Computed values

O adsorbed on monolayer Mo on Pt(111) under +7% strain; PET-MAD (a learned potential); O adatom adsorption energy (1/4 ML) -6.09 eV; O adsorption energy (θ = 1/4 → 1/2 ML) -5.82 eV; ΔE_ads(O, 1/2 → 1 ML) -4.95 eV; perpendicular O–substrate stretch at θ = 1/4 ML 480 cm-1